First-principles data

## Cd4FeOSe4 (I-4)
PBEsol+DMFT results
maximum long-time d-shell magnetic moment in the paramagnetic phase: 3.435 μ_B
instantaneous d-shell moment (maximum over sites): 3.493 μ_B

## NbMoS₂Se₂, Te dopant on a S site (next to 1 Mo and 2 Nb) in a sheet, on 1 of 12 sublattice sites
r2SCAN meta-GGA results
electronic density of states near the Fermi level (within about 0.4 eV): 0.467 states/eV per atom